Calculated properties

| Formula | Symmetry | System | Functional | Result |
|---|---|---|---|---|
| RhPd2Sn | #123 | on the lattice of RhNi2Sn | optB88-vdW | DOS near E_F (about ±0.2 eV) 0.827 states/eV per atom; average v_F 3.209 10⁵ m/s |
| Pt2AgB | P-3m1 | - | SevenNet-0 (machine-learned potential) | lowest optical phonon frequency at Γ (imaginary shown as negative) 70.45 cm-1 |